Calculated properties

crystal & symmetry & system & method & calculated bandgap [eV] & measured \\
\hline
(100) SnGeSi surface & C2/m, monoclinic & 18.6 Å film, hydrogen-capped & HSEsol & 0.87 & - \\
tetragonal WO3 & P4/ncc & (100) surface, 7.9 Å film & GGA-PBEsol & 1.65 & bulk WO3 (phase not stated): band gap 2.8 eV (orthorhombic) \\